Calculated properties

* BaPdAs(112̄0) in #187, 6.5 Å thick: DFT-PBEsol surface energy 0.91 J/m²
* Ni₃Cu(110) in #123, 8.7 Å thick: DFT-PBEsol surface energy 2.51 J/m²
* Sc₂AsS(112̄0) in #166, 7.5 Å thick: r2SCAN+D3(BJ)-ATM surface energy 1.47 J/m²
* CrPd₈(110) in #139, 11.6 Å thick: DFT-r2SCAN (remark: not the ground state) surface energy 1.65 J/m²
* AuIn2Sn2Sb in R-3m, (11-20) surface, 10.7 Å film: DFT-HSE06 (remark: doubtful: it includes the strain energy of another functional's geometry) surface energy 0.30 J/m²
* ScTiO in P4/nmm, (110) surface, 8.9 Å film: DFT-HSE06 (remark: doubtful: it includes the strain energy of another functional's geometry) surface energy 1.40 J/m²
* TiRh₅Zn₂(100) in #139, 9.8 Å thick: DFT-HSE06 (remark: doubtful: it includes the strain energy of another functional's geometry) surface energy 2.21 J/m²
* In₈Sn(001) in #139, 5.0 Å thick: rMS-RPBEl (remark: doubtful: it includes the strain energy of another functional's geometry) surface energy 0.35 J/m²
* InNiO3 in R3c, (11-20) surface, 10.4 Å film: DFT-PBEsol surface energy 1.18 J/m²
* RbLaSe₂(112̄0) in #166, 13.2 Å thick: DFT-PBEsol surface energy 0.58 J/m²
* U₂N₂Te(101) in #139, 7.3 Å thick: r2SCAN+SOC (remark: doubtful: it includes the strain energy of another functional's geometry) surface energy 1.10 J/m²
* Rh₂O₃(II), (100) slab, 7.2 Å thick: CHGNet 0.3.0 (machine-learned potential) surface energy 0.63 J/m²
* Sc₃Ru₂Pt(110) in #123, 9.1 Å thick: DFT-PBEsol surface energy 2.00 J/m²
* Cr3C2 in Cmcm, (110) surface, 8.0 Å film: SevenNet-0 (machine-learned potential) surface energy 2.62 J/m²
* V₃Mo₂Ru(110) in #123, 8.5 Å thick: r2SCAN+SOC surface energy 2.92 J/m²
* AgZn₂Ga(110) in #123, 9.6 Å thick: HISS (remark: doubtful: it includes the strain energy of another functional's geometry) surface energy 0.42 J/m²